Relaxed structures from a DFT study of the reaction Ge-O-H* + TiCl4 → Ge-O-TiCl3* + HCl (next cycle's ligand exchange; following O-H* + GeCl4 → O-GeCl3* + HCl and then O-GeCl3* + H2O → O-GeCl2(OH)* + HCl and then O-GeCl2(OH)* + H2O → O-GeCl(OH)2* + HCl and then O-GeCl(OH)2* + H2O → O-Ge(OH)3* + HCl; the grafted Ge is bonded to one O of the surface) on α-cristobalite SiO2(101) with 4.9 single silanols per nm²

They can include metastable forms, forms that only their symmetry keeps from distorting, and reference structures, such as a clean host or a free molecule. Many lattices were held, and may come from another functional. Learned potentials proposed many of the starting structures, and made any amorphous part.

A slab (4 Cl, 1 Ge, 18 H, 67 O, 32 Si and 1 Ti atoms), relaxed in r2SCAN+rVV10 with the first 40 atoms held:
123
Lattice="12.8567 0 0 -2.0524 12.6918 0 0 0 25" pbc="T T F"
H 7.08 2.814 6
H 3.353 5.987 6
H -0.375 9.16 6
H 8.755 12.333 6
H 1.73 0.184 6.474
H 10.859 3.357 6.474
H 7.132 6.53 6.474
H 3.405 9.703 6.474
O 5.86 1.102 7.332
O 2.133 4.275 7.332
O 11.262 7.448 7.332
O 7.535 10.621 7.332
Si 6.589 2.542 7.355
Si 2.862 5.715 7.355
Si -0.866 8.888 7.355
Si 8.264 12.061 7.355
Si 2.254 0.294 7.843
O 9.266 0.518 7.774
Si 11.383 3.467 7.843
O 5.539 3.691 7.774
Si 7.656 6.64 7.843
O 1.812 6.864 7.774
Si 3.929 9.813 7.843
O 10.942 10.037 7.774
O 0 2.816 7.898
O 9.129 5.989 7.898
O 5.402 9.162 7.898
O 1.675 12.335 7.898
Si 5.232 0.017 8.345
O 2.383 1.84 8.29
Si 1.505 3.19 8.345
O 11.512 5.013 8.29
Si 10.634 6.363 8.345
O 7.785 8.186 8.29
Si 6.907 9.536 8.345
O 4.058 11.358 8.29
O 7.806 2.577 8.414
O 4.078 5.75 8.414
O 0.351 8.923 8.414
O 9.48 12.096 8.414
Si 9.102 1.72 8.844
O 10.41 2.668 8.869
Si 5.381 4.893 8.851
O 6.682 5.851 8.866
Si 1.651 8.064 8.855
O 2.953 9.021 8.868
Si 10.777 11.241 8.853
O -0.77 12.188 8.868
O 5.248 0.641 9.837
O 1.561 3.8 9.841
O 10.668 6.999 9.826
O 6.928 10.179 9.826
O 8.852 1.134 10.326
O 5.212 4.311 10.347
O 1.466 7.477 10.351
O 10.538 10.696 10.353
O 0.171 2.054 11.21
O 9.289 5.246 11.208
O 5.519 8.444 11.199
O 1.813 11.616 11.247
Si 4.624 0.357 11.297
Si 0.918 3.492 11.287
Si 10.028 6.687 11.27
Si 6.288 9.868 11.268
O -0.128 4.675 11.635
O 8.969 7.847 11.643
O 3.6 1.536 11.7
O 5.245 11.036 11.669
Si 9.416 1.289 11.831
O 10.881 0.625 11.926
Si 5.723 4.498 11.873
Si 1.955 7.64 11.888
Si 11.055 10.82 11.882
O -0.32 10.193 11.983
O 7.196 3.879 12.1
O 3.442 7.052 12.104
Si 12.387 1.057 12.318
O 9.567 2.836 12.263
O 5.831 6.057 12.28
O 2.039 9.197 12.313
Si 1.204 10.575 12.332
O 5.81 0.376 12.403
O 2.059 3.503 12.437
Si 8.749 4.227 12.356
O 11.201 6.704 12.383
Si 4.987 7.43 12.356
O 7.455 9.88 12.384
O -1.693 12.358 12.388
O 8.407 0.5 12.817
Si 3.413 2.706 12.813
O 4.683 3.705 12.818
Si -0.349 5.825 12.757
O 0.932 6.812 12.828
Si 8.759 9.001 12.762
O 10.048 9.969 12.814
Si 5.077 12.21 12.766
O 12.485 1.926 13.688
O 8.973 4.917 13.814
O 5.201 8.154 13.803
O 1.344 11.285 13.764
H 9.881 4.888 14.153
O -0.701 5.129 14.186
H 6.1 8.101 14.162
O 8.389 8.322 14.194
O 3.234 2.087 14.311
H -0.329 4.25 14.335
O 4.827 11.583 14.257
H 8.792 7.471 14.4
H 4.984 10.638 14.379
H 12.166 1.578 14.531
H 4.041 1.698 14.706
H 3.605 12.565 15.256
Ge 1.513 11.725 15.419
Cl 9.064 11.966 15.415
H 2.175 0.922 15.505
O 4.811 0.249 15.577
Cl -1.135 10.079 15.657
O 0.024 12.688 15.82
Ti -1.856 12.103 16.47
H 1.11 9.813 16.551
O 1.834 10.456 16.551
Cl 0.025 1.664 16.782
Cl 10.778 11.498 18.542

A slab (4 Cl, 1 Ge, 18 H, 67 O, 32 Si and 1 Ti atoms), relaxed in r2SCAN+rVV10 with the first 40 atoms held:
123
Lattice="12.8567 0 0 -2.0524 12.6918 0 0 0 25" pbc="T T F"
H 7.08 2.814 6
H 3.353 5.987 6
H -0.375 9.16 6
H 8.755 12.333 6
H 1.73 0.184 6.474
H 10.859 3.357 6.474
H 7.132 6.53 6.474
H 3.405 9.703 6.474
O 5.86 1.102 7.332
O 2.133 4.275 7.332
O 11.262 7.448 7.332
O 7.535 10.621 7.332
Si 6.589 2.542 7.355
Si 2.862 5.715 7.355
Si -0.866 8.888 7.355
Si 8.264 12.061 7.355
Si 2.254 0.294 7.843
O 9.266 0.518 7.774
Si 11.383 3.467 7.843
O 5.539 3.691 7.774
Si 7.656 6.64 7.843
O 1.812 6.864 7.774
Si 3.929 9.813 7.843
O 10.942 10.037 7.774
O 0 2.816 7.898
O 9.129 5.989 7.898
O 5.402 9.162 7.898
O 1.675 12.335 7.898
Si 5.232 0.017 8.345
O 2.383 1.84 8.29
Si 1.505 3.19 8.345
O 11.512 5.013 8.29
Si 10.634 6.363 8.345
O 7.785 8.186 8.29
Si 6.907 9.536 8.345
O 4.058 11.358 8.29
O 7.806 2.577 8.414
O 4.078 5.75 8.414
O 0.351 8.923 8.414
O 9.48 12.096 8.414
Si 9.106 1.721 8.842
Si 10.773 11.237 8.846
O 10.41 2.673 8.866
Si 5.382 4.894 8.852
O 6.68 5.853 8.865
Si 1.648 8.066 8.852
O 2.955 9.018 8.869
O -0.772 12.184 8.871
O 5.262 0.624 9.845
O 1.545 3.803 9.84
O 10.689 7.02 9.815
O 6.916 10.166 9.836
O 8.894 1.127 10.323
O 10.505 10.643 10.32
O 5.227 4.313 10.352
O 1.438 7.506 10.355
O 9.337 5.25 11.179
Si 4.677 0.322 11.317
O 0.221 2.059 11.277
Si 0.954 3.501 11.313
Si 10.069 6.69 11.262
O 5.584 8.437 11.28
Si 6.343 9.867 11.313
O 1.882 11.572 11.28
O 3.635 1.482 11.735
O -0.095 4.665 11.698
O 9.002 7.834 11.652
Si 9.499 1.3 11.812
O -0.282 10.107 11.829
Si 11.094 10.759 11.819
O 5.31 11.027 11.762
O 10.953 0.615 11.912
Si 5.775 4.476 11.869
Si 1.974 7.618 11.876
O 3.461 7.011 11.995
O 7.26 3.876 12.057
O 9.657 2.853 12.218
Si 12.47 0.993 12.336
Si 8.812 4.225 12.327
O 5.85 6.03 12.307
Si 1.196 10.522 12.303
O -1.607 12.297 12.286
O 5.862 0.344 12.419
O 2.154 3.537 12.401
O 11.246 6.71 12.367
Si 4.983 7.389 12.362
O 2.075 9.164 12.379
O 7.541 9.884 12.395
O 8.477 0.555 12.811
Si 3.467 2.69 12.802
O 4.77 3.643 12.818
Si -0.322 5.832 12.8
O 0.985 6.79 12.846
Si 8.825 8.983 12.781
O 10.131 9.938 12.821
Si 5.169 12.244 12.82
O -0.274 1.706 13.783
O 9.025 4.91 13.788
O 5.001 8.057 13.849
O 1.11 11.217 13.764
H 9.922 4.848 14.154
O -0.723 5.229 14.246
O 8.486 8.317 14.222
O 3.196 2.124 14.305
H 5.859 8.142 14.283
H 8.843 7.438 14.395
O 5.041 11.76 14.364
H 12.612 1.166 14.579
H 4.651 10.9 14.601
H 3.826 1.512 14.738
H -0.112 4.638 14.719
H 3.047 9.227 14.867
H 5.679 0.064 15.253
H 2.108 2.901 15.319
Cl -0.79 8.54 15.333
Ge 1.954 11.253 15.282
O 3.197 10.018 15.405
O 4.744 0.126 15.539
Cl 10.418 11.691 15.848
Cl 1.297 3.538 16.15
O 0.698 11.086 16.499
Ti -0.889 10.317 16.601
Cl -1.278 9.762 18.671

A slab (4 Cl, 1 Ge, 18 H, 67 O, 32 Si and 1 Ti atoms), relaxed in r2SCAN+rVV10 with the first 40 atoms held:
123
Lattice="12.8567 0 0 -2.0524 12.6918 0 0 0 25" pbc="T T F"
H 7.08 2.814 6
H 3.353 5.987 6
H -0.375 9.16 6
H 8.755 12.333 6
H 1.73 0.184 6.474
H 10.859 3.357 6.474
H 7.132 6.53 6.474
H 3.405 9.703 6.474
O 5.86 1.102 7.332
O 2.133 4.275 7.332
O 11.262 7.448 7.332
O 7.535 10.621 7.332
Si 6.589 2.542 7.355
Si 2.862 5.715 7.355
Si -0.866 8.888 7.355
Si 8.264 12.061 7.355
Si 2.254 0.294 7.843
O 9.266 0.518 7.774
Si 11.383 3.467 7.843
O 5.539 3.691 7.774
Si 7.656 6.64 7.843
O 1.812 6.864 7.774
Si 3.929 9.813 7.843
O 10.942 10.037 7.774
O 0 2.816 7.898
O 9.129 5.989 7.898
O 5.402 9.162 7.898
O 1.675 12.335 7.898
Si 5.232 0.017 8.345
O 2.383 1.84 8.29
Si 1.505 3.19 8.345
O 11.512 5.013 8.29
Si 10.634 6.363 8.345
O 7.785 8.186 8.29
Si 6.907 9.536 8.345
O 4.058 11.358 8.29
O 7.806 2.577 8.414
O 4.078 5.75 8.414
O 0.351 8.923 8.414
O 9.48 12.096 8.414
Si 5.384 4.897 8.845
Si 10.773 11.237 8.845
Si 9.105 1.718 8.852
O 10.41 2.67 8.867
O 6.682 5.855 8.864
Si 1.652 8.064 8.855
O 2.951 9.026 8.866
O -0.773 12.186 8.87
O 5.233 0.624 9.845
O 10.682 7.029 9.808
O 6.944 10.215 9.808
O 1.513 3.782 9.853
O 8.889 1.139 10.344
O 5.237 4.32 10.346
O 10.506 10.64 10.319
O 1.497 7.472 10.352
O 9.35 5.275 11.213
O 5.509 8.526 11.175
Si 4.636 0.438 11.331
Si 0.913 3.565 11.341
Si 10.062 6.728 11.26
Si 6.304 9.932 11.255
O 0.155 2.138 11.401
O 1.755 11.744 11.412
O 8.984 7.877 11.621
O 3.669 1.678 11.695
O -0.105 4.774 11.679
O 5.278 11.114 11.654
Si 5.792 4.574 11.847
Si 11.076 10.777 11.822
Si 9.465 1.304 11.851
Si 2.011 7.692 11.876
O -0.307 10.119 11.876
O 10.925 0.635 11.966
O 7.251 3.931 12.082
O 3.49 7.09 12.111
O 5.917 6.143 12.196
O 2.113 9.267 12.227
O 9.614 2.858 12.26
Si 5.036 7.488 12.332
O -1.609 12.324 12.258
O 5.845 0.459 12.409
Si 12.44 1 12.406
O 2.117 3.635 12.427
Si 8.808 4.253 12.355
O 11.239 6.793 12.36
O 7.479 9.919 12.365
Si 1.168 10.566 12.351
Si 8.774 9.026 12.742
O 8.44 0.537 12.846
Si 3.477 2.858 12.792
O 4.747 3.847 12.835
Si -0.307 5.941 12.79
O 10.072 9.99 12.819
Si 5.097 12.266 12.772
O 0.984 6.917 12.855
O 9.027 4.943 13.815
O 5.279 8.191 13.782
O 12.539 1.539 13.926
O 1.13 11.025 13.892
H 6.187 8.147 14.123
H 9.917 4.866 14.189
O -0.642 5.263 14.221
O 8.394 8.342 14.172
O 4.791 11.598 14.236
O 3.312 2.253 14.3
H 4.922 10.644 14.322
H 8.799 7.49 14.374
H 0.107 0.956 14.57
H 4.11 1.875 14.707
H -0.143 5.527 15.007
H 2.133 1.242 15.132
H 3.377 12.319 15.166
Cl -0.901 8.611 15.281
Ge 1.102 11.961 15.333
O 1.824 0.384 15.505
O 4.667 0.108 15.559
Cl 2.819 8.866 15.766
O 0.765 10.758 16.624
Ti 0.819 8.556 16.653
Cl 0.984 6.335 16.827
H 0.231 11.129 17.34
Cl 0.354 8.913 18.79

A slab (4 Cl, 1 Ge, 18 H, 67 O, 32 Si and 1 Ti atoms), relaxed in r2SCAN+rVV10 with the first 40 atoms held:
123
Lattice="12.8567 0 0 -2.0524 12.6918 0 0 0 25" pbc="T T F"
H 7.08 2.814 6
H 3.353 5.987 6
H -0.375 9.16 6
H 8.755 12.333 6
H 1.73 0.184 6.474
H 10.859 3.357 6.474
H 7.132 6.53 6.474
H 3.405 9.703 6.474
O 5.86 1.102 7.332
O 2.133 4.275 7.332
O 11.262 7.448 7.332
O 7.535 10.621 7.332
Si 6.589 2.542 7.355
Si 2.862 5.715 7.355
Si -0.866 8.888 7.355
Si 8.264 12.061 7.355
Si 2.254 0.294 7.843
O 9.266 0.518 7.774
Si 11.383 3.467 7.843
O 5.539 3.691 7.774
Si 7.656 6.64 7.843
O 1.812 6.864 7.774
Si 3.929 9.813 7.843
O 10.942 10.037 7.774
O 0 2.816 7.898
O 9.129 5.989 7.898
O 5.402 9.162 7.898
O 1.675 12.335 7.898
Si 5.232 0.017 8.345
O 2.383 1.84 8.29
Si 1.505 3.19 8.345
O 11.512 5.013 8.29
Si 10.634 6.363 8.345
O 7.785 8.186 8.29
Si 6.907 9.536 8.345
O 4.058 11.358 8.29
O 7.806 2.577 8.414
O 4.078 5.75 8.414
O 0.351 8.923 8.414
O 9.48 12.096 8.414
Si 5.383 4.897 8.846
Si 1.648 8.064 8.848
Si 10.774 11.237 8.842
Si 9.105 1.718 8.851
O 10.41 2.671 8.867
O 6.682 5.853 8.865
O 2.953 9.021 8.869
O -0.773 12.188 8.869
O 5.236 0.626 9.846
O 1.534 3.789 9.848
O 10.679 7.025 9.812
O 6.959 10.183 9.825
O 8.897 1.136 10.344
O 5.222 4.327 10.348
O 1.443 7.466 10.334
O 10.526 10.633 10.314
O 9.382 5.253 11.217
O 5.584 8.482 11.233
Si 4.678 0.396 11.342
Si 0.943 3.54 11.333
Si 10.087 6.71 11.275
Si 6.374 9.892 11.297
O 0.196 2.11 11.363
O 1.849 11.672 11.409
O -0.09 4.728 11.688
O 9.011 7.847 11.671
O 5.341 11.069 11.699
Si 9.499 1.291 11.841
O 3.672 1.59 11.751
Si 5.798 4.538 11.847
Si 2.013 7.633 11.837
O -0.254 10.105 11.835
Si -1.728 10.769 11.804
O 10.962 0.622 11.929
O 7.266 3.899 12.021
O 3.49 6.988 11.955
O 2.146 9.193 12.245
O -1.554 12.317 12.235
O 9.638 2.844 12.262
Si 8.813 4.229 12.341
O 5.902 6.094 12.266
Si 5.001 7.434 12.314
Si 1.221 10.512 12.341
O 5.904 0.436 12.398
Si 12.478 0.981 12.374
O 2.149 3.598 12.417
O 11.282 6.76 12.356
O 7.551 9.878 12.4
O 8.496 0.516 12.849
Si 3.492 2.807 12.81
O 4.781 3.77 12.835
Si -0.28 5.896 12.796
Si 8.863 9.006 12.799
O 10.143 9.996 12.818
Si 5.151 12.247 12.785
O 1.028 6.852 12.851
O 8.953 4.914 13.81
O 5.119 8.189 13.751
O 12.57 1.529 13.892
O 1.166 10.974 13.882
H 9.834 4.902 14.21
O -0.604 5.231 14.235
O 3.305 2.256 14.338
H 8.424 7.46 14.339
O 8.727 8.372 14.278
O 4.825 11.62 14.262
H 5.086 10.701 14.408
H 0.123 0.938 14.539
H 4.554 7.906 14.479
H 4.101 1.888 14.757
H -0.068 5.479 14.999
H 2.137 1.197 15.114
Cl -0.76 8.509 15.244
H 3.385 12.287 15.182
Ge 1.111 11.916 15.32
O 1.825 0.331 15.469
O 4.667 0.064 15.575
Cl 3 9.12 15.943
Cl 1.375 6.355 16.626
Ti 0.937 8.546 16.624
O 0.731 10.729 16.625
H 0.007 11.05 17.181
Cl 0.309 8.732 18.724

A slab (4 Cl, 1 Ge, 18 H, 67 O, 32 Si and 1 Ti atoms), relaxed in r2SCAN+rVV10 with the first 40 atoms held:
123
Lattice="12.8567 0 0 -2.0524 12.6918 0 0 0 25" pbc="T T F"
H 7.08 2.814 6
H 3.353 5.987 6
H -0.375 9.16 6
H 8.755 12.333 6
H 1.73 0.184 6.474
H 10.859 3.357 6.474
H 7.132 6.53 6.474
H 3.405 9.703 6.474
O 5.86 1.102 7.332
O 2.133 4.275 7.332
O 11.262 7.448 7.332
O 7.535 10.621 7.332
Si 6.589 2.542 7.355
Si 2.862 5.715 7.355
Si -0.866 8.888 7.355
Si 8.264 12.061 7.355
Si 2.254 0.294 7.843
O 9.266 0.518 7.774
Si 11.383 3.467 7.843
O 5.539 3.691 7.774
Si 7.656 6.64 7.843
O 1.812 6.864 7.774
Si 3.929 9.813 7.843
O 10.942 10.037 7.774
O 0 2.816 7.898
O 9.129 5.989 7.898
O 5.402 9.162 7.898
O 1.675 12.335 7.898
Si 5.232 0.017 8.345
O 2.383 1.84 8.29
Si 1.505 3.19 8.345
O 11.512 5.013 8.29
Si 10.634 6.363 8.345
O 7.785 8.186 8.29
Si 6.907 9.536 8.345
O 4.058 11.358 8.29
O 7.806 2.577 8.414
O 4.078 5.75 8.414
O 0.351 8.923 8.414
O 9.48 12.096 8.414
Si 9.102 1.719 8.847
Si 5.383 4.896 8.848
Si 10.773 11.237 8.85
O 10.41 2.668 8.868
O 6.682 5.852 8.864
Si 1.651 8.066 8.858
O 2.955 9.021 8.866
O -0.773 12.186 8.87
O 5.253 0.631 9.84
O 1.548 3.791 9.847
O 10.678 7.008 9.821
O 6.94 10.191 9.818
O 8.859 1.138 10.333
O 5.22 4.325 10.349
O 10.509 10.657 10.333
O 1.471 7.503 10.364
O 9.314 5.257 11.21
O 5.514 8.479 11.191
Si 4.626 0.376 11.303
O 0.148 2.093 11.277
Si 0.916 3.518 11.307
Si 10.042 6.703 11.267
Si 6.295 9.895 11.26
O 1.784 11.654 11.29
O 8.978 7.862 11.631
O 5.259 11.072 11.645
O 3.628 1.59 11.673
O -0.108 4.715 11.657
Si 9.422 1.294 11.84
Si 11.051 10.793 11.85
O 10.882 0.62 11.942
Si 5.745 4.54 11.866
Si 1.961 7.684 11.901
O -0.329 10.15 11.924
O 7.213 3.915 12.096
O 3.448 7.09 12.109
Si 12.398 1.028 12.336
O 9.575 2.844 12.264
O 5.847 6.101 12.266
O 2.046 9.241 12.331
Si 1.162 10.593 12.35
O -1.669 12.339 12.304
O 5.807 0.391 12.414
O 2.074 3.531 12.444
Si 8.77 4.241 12.358
O 11.21 6.737 12.383
Si 4.993 7.468 12.353
O 7.463 9.896 12.376
O 8.403 0.518 12.829
Si 3.446 2.753 12.788
O 4.702 3.762 12.819
Si -0.338 5.869 12.775
O 0.943 6.851 12.843
Si 8.761 9.008 12.756
O 10.052 9.978 12.83
Si 5.077 12.222 12.766
O 12.507 1.759 13.781
O 8.993 4.934 13.816
O 5.209 8.197 13.798
O 1.166 11.287 13.792
H 9.896 4.892 14.165
O -0.719 5.199 14.207
H 6.105 8.138 14.161
O 8.382 8.318 14.181
O 4.822 11.546 14.233
O 3.299 2.118 14.284
H 4.952 10.591 14.303
H 8.764 7.454 14.372
H -0.235 4.417 14.497
H 12.279 1.22 14.552
H 4.106 1.746 14.689
H 2.222 1.118 15.185
H 3.504 12.356 15.23
Ge 1.279 11.822 15.43
O 4.771 0.115 15.607
O 2.025 0.319 15.739
Cl 10.013 12.191 16.137
O 1.102 10.401 16.406
Cl 0.878 2.82 16.723
H 0.957 10.636 17.334
Ti 0.623 0.715 17.36
Cl 0.105 12.428 18.66
Cl 12.071 1.119 18.997

A slab (4 Cl, 1 Ge, 18 H, 67 O, 32 Si and 1 Ti atoms), relaxed in r2SCAN+rVV10 with the first 40 atoms held:
123
Lattice="12.8567 0 0 -2.0524 12.6918 0 0 0 25" pbc="T T F"
H 7.08 2.814 6
H 3.353 5.987 6
H -0.375 9.16 6
H 8.755 12.333 6
H 1.73 0.184 6.474
H 10.859 3.357 6.474
H 7.132 6.53 6.474
H 3.405 9.703 6.474
O 5.86 1.102 7.332
O 2.133 4.275 7.332
O 11.262 7.448 7.332
O 7.535 10.621 7.332
Si 6.589 2.542 7.355
Si 2.862 5.715 7.355
Si -0.866 8.888 7.355
Si 8.264 12.061 7.355
Si 2.254 0.294 7.843
O 9.266 0.518 7.774
Si 11.383 3.467 7.843
O 5.539 3.691 7.774
Si 7.656 6.64 7.843
O 1.812 6.864 7.774
Si 3.929 9.813 7.843
O 10.942 10.037 7.774
O 0 2.816 7.898
O 9.129 5.989 7.898
O 5.402 9.162 7.898
O 1.675 12.335 7.898
Si 5.232 0.017 8.345
O 2.383 1.84 8.29
Si 1.505 3.19 8.345
O 11.512 5.013 8.29
Si 10.634 6.363 8.345
O 7.785 8.186 8.29
Si 6.907 9.536 8.345
O 4.058 11.358 8.29
O 7.806 2.577 8.414
O 4.078 5.75 8.414
O 0.351 8.923 8.414
O 9.48 12.096 8.414
Si 5.384 4.896 8.845
Si 10.773 11.237 8.844
Si 9.105 1.717 8.851
O 10.41 2.67 8.867
O 6.682 5.854 8.864
Si 1.653 8.065 8.856
O 2.952 9.026 8.866
O -0.773 12.186 8.871
O 5.234 0.625 9.845
O 10.681 7.027 9.811
O 6.943 10.214 9.809
O 1.516 3.783 9.853
O 8.889 1.132 10.34
O 5.233 4.315 10.343
O 10.509 10.639 10.318
O 1.499 7.477 10.355
O 9.351 5.275 11.218
O 5.52 8.519 11.179
Si 4.643 0.435 11.332
Si 0.918 3.563 11.341
Si 10.066 6.727 11.266
Si 6.309 9.928 11.258
O 0.159 2.137 11.397
O 1.772 11.735 11.415
O 8.992 7.877 11.633
O 3.669 1.667 11.701
O -0.101 4.77 11.68
O 5.279 11.106 11.661
Si 9.471 1.297 11.844
Si 5.795 4.563 11.843
Si 11.086 10.778 11.818
Si 2.016 7.69 11.879
O -0.298 10.118 11.868
O 10.932 0.628 11.955
O 7.255 3.918 12.067
O 3.496 7.087 12.108
O 9.621 2.852 12.248
O 5.921 6.132 12.194
O 2.117 9.262 12.243
Si 5.043 7.479 12.332
O -1.598 12.325 12.252
O 5.856 0.463 12.406
Si 12.445 0.997 12.4
O 2.122 3.631 12.426
Si 8.809 4.243 12.351
O 11.246 6.788 12.362
O 7.488 9.92 12.364
Si 1.174 10.564 12.356
Si 8.784 9.033 12.747
O 8.451 0.53 12.843
Si 3.479 2.851 12.794
O 4.754 3.835 12.835
Si -0.3 5.936 12.792
O 10.084 9.994 12.82
Si 5.103 12.265 12.774
O 0.991 6.91 12.856
O 9.017 4.917 13.818
O 5.286 8.175 13.785
O 12.538 1.533 13.921
O 1.119 11.035 13.893
H 6.192 8.128 14.127
H 9.905 4.838 14.198
O -0.63 5.258 14.225
O 8.401 8.368 14.185
O 4.79 11.607 14.241
O 3.31 2.251 14.304
H 4.934 10.657 14.341
H 8.849 7.549 14.429
H 0.111 0.953 14.564
H 4.109 1.88 14.716
H -0.121 5.519 15.004
H 2.13 1.241 15.145
H 3.373 12.314 15.174
Cl -0.889 8.604 15.281
Ge 1.098 11.958 15.343
O 1.822 0.384 15.52
O 4.664 0.099 15.573
Cl 2.826 8.903 15.774
O 0.752 10.756 16.635
Ti 0.829 8.557 16.655
Cl 1.025 6.336 16.808
H 0.161 11.113 17.311
Cl 0.354 8.891 18.793

A slab (3 Cl, 1 Ge, 17 H, 67 O, 32 Si and 1 Ti atoms), relaxed in r2SCAN+rVV10 with the first 40 atoms held:
121
Lattice="12.8567 0 0 -2.0524 12.6918 0 0 0 25" pbc="T T F"
H 7.08 2.814 6
H 3.353 5.987 6
H -0.375 9.16 6
H 8.755 12.333 6
H 1.73 0.184 6.474
H 10.859 3.357 6.474
H 7.132 6.53 6.474
H 3.405 9.703 6.474
O 5.86 1.102 7.332
O 2.133 4.275 7.332
O 11.262 7.448 7.332
O 7.535 10.621 7.332
Si 6.589 2.542 7.355
Si 2.862 5.715 7.355
Si -0.866 8.888 7.355
Si 8.264 12.061 7.355
Si 2.254 0.294 7.843
O 9.266 0.518 7.774
Si 11.383 3.467 7.843
O 5.539 3.691 7.774
Si 7.656 6.64 7.843
O 1.812 6.864 7.774
Si 3.929 9.813 7.843
O 10.942 10.037 7.774
O 0 2.816 7.898
O 9.129 5.989 7.898
O 5.402 9.162 7.898
O 1.675 12.335 7.898
Si 5.232 0.017 8.345
O 2.383 1.84 8.29
Si 1.505 3.19 8.345
O 11.512 5.013 8.29
Si 10.634 6.363 8.345
O 7.785 8.186 8.29
Si 6.907 9.536 8.345
O 4.058 11.358 8.29
O 7.806 2.577 8.414
O 4.078 5.75 8.414
O 0.351 8.923 8.414
O 9.48 12.096 8.414
Si 5.384 4.897 8.845
Si 10.774 11.237 8.847
Si 9.105 1.718 8.851
O 10.41 2.671 8.867
O 6.682 5.855 8.863
Si 1.652 8.063 8.854
O 2.95 9.026 8.865
O -0.773 12.188 8.87
O 5.221 0.623 9.847
O 1.54 3.79 9.846
O 10.676 7.018 9.817
O 6.931 10.207 9.812
O 8.891 1.139 10.343
O 5.233 4.319 10.344
O 1.488 7.457 10.343
O 10.518 10.652 10.327
O 9.31 5.288 11.219
O 5.477 8.534 11.189
Si 4.624 0.437 11.334
O 0.143 2.136 11.342
Si 0.912 3.558 11.313
Si 10.038 6.733 11.267
Si 6.28 9.936 11.257
O 1.754 11.736 11.419
O -0.114 4.763 11.635
O 8.981 7.899 11.625
O 5.263 11.127 11.649
O 3.651 1.674 11.7
Si 11.069 10.796 11.838
Si 9.452 1.315 11.853
Si 5.772 4.577 11.85
Si 1.988 7.671 11.872
O -0.317 10.139 11.92
O 10.915 0.654 11.988
O 7.226 3.927 12.098
O 3.467 7.068 12.113
O 5.902 6.148 12.194
O 2.093 9.245 12.214
O 9.598 2.872 12.253
Si 5.008 7.485 12.339
O -1.624 12.346 12.273
O 5.835 0.473 12.409
Si 12.438 1.028 12.385
O 2.081 3.618 12.437
Si 8.781 4.261 12.363
O 11.208 6.775 12.382
O 7.454 9.924 12.368
Si 1.174 10.56 12.371
Si 8.756 9.046 12.748
O 8.428 0.547 12.845
Si 3.456 2.854 12.797
O 4.713 3.859 12.828
Si -0.336 5.91 12.761
O 0.951 6.884 12.832
O 10.047 10.018 12.822
Si 5.084 12.276 12.773
O 9.002 4.939 13.825
O 5.238 8.179 13.796
O 12.58 1.641 13.882
O 1.209 10.997 13.914
H 6.143 8.134 14.142
H 9.906 4.903 14.173
O -0.704 5.221 14.191
O 8.368 8.372 14.178
O 4.779 11.612 14.236
O 3.284 2.268 14.307
H 4.933 10.663 14.334
H 8.835 7.573 14.445
H 0.092 1.042 14.549
H -0.2 4.447 14.463
H 4.061 1.85 14.722
H 2.118 1.194 15.046
H 3.346 12.394 15.187
Cl -1.075 8.529 15.312
O 1.786 0.344 15.416
Ge 1.093 11.947 15.363
O 4.624 0.173 15.56
Cl 2.444 8.075 15.764
Ti 0.639 8.983 16.602
O 0.859 10.737 16.622
Cl 0.285 8.269 18.636
